Computed values

At the LAK on r2SCAN geometries level, an In atom (bonded to 5 O; 3.49 Å from the defect) at interstitial H (charge +1; as a hydroxyl; nearest metals Ga at 2.3 Å, In at 2.7 Å, In at 2.8 Å, Ga at 2.8 Å and In at 3.0 Å) in amorphous InGaZnO4 (remark: such values missed their lab check, which had only other elements; a learned potential made the glass) shows a ¹¹⁵In nuclear quadrupole coupling constant (C_Q) of -261 MHz.